Calculations on InGa3Al2As6(100) (C2) (18.2 Å thick) with r²SCAN yield an electron affinity of 4.07 eV.
With r²SCAN, we obtain for NaCdSbS3(001) (C2/c) (16.5 Å thick) an electron affinity of 2.82 eV.
With GGA-PBEsol, we obtain for a nanosheet of Y2CI2 an electron affinity of 4.67 eV.
With GGA-PBEsol, we obtain for NaLiZnSe2(010) (C2/m) (8.1 Å thick) an electron affinity of 2.99 eV.
With rSCAN, we obtain for YSeO3F(001) (P2_1/c) (10.6 Å thick) an electron affinity of 3.26 eV.
Calculations on Ca2Au2PSb(11-20) (P3m1) (4.4 Å thick) with HSE yield an electron affinity of 2.78 eV.
With HSE, we obtain for Cd3SSe2(010) (Cc) (6.4 Å thick) an electron affinity of 3.81 eV.
Calculations on SrAg5Se4(100) (Immm) (8.4 Å thick) with MVS yield an electron affinity of 4.14 eV.
Calculations on selenium incorporated on the bromine sublattice (SeBr) in a sheet of CaOBr (1 of 8 replaced) with HISS (remark: doubtful) yield an electron affinity of 5.95 eV.
Calculations on oxygen incorporated on the sulfur sublattice (OS) in a sheet of tin(IV) sulfide (1 of 24 replaced) with LDA yield an electron affinity of 5.46 eV.
Calculations on the (010) surface of CdHgZnSe3 (Cm) (6.3 Å film) with HISS yield an electron affinity of 3.88 eV.
Calculations on LiRhS2(10-10) (P-3m1) (9.3 Å thick) with TASK yield an electron affinity of 5.03 eV.
As measured, HfO2 (phase not stated) has an electron affinity of 2.5 eV. Calculations on tetragonal hafnia(101) (11.7 Å thick) with LDA yield an electron affinity of 3.02 eV.
Calculations on the (010) surface of CuPbAsO4 (P-1) (11.4 Å film) with GGA-PBEsol yield an electron affinity of 3.65 eV.
Calculations on the (100) surface of MgNiO3 (Pnma) (7.7 Å film) with HSE (remark: doubtful: this k-mesh is coarse for a metal) yield an electron affinity of 6.17 eV.
With HSE, we obtain for KScSeTe(11-20) (R3m) (6.1 Å thick) an electron affinity of 2.77 eV.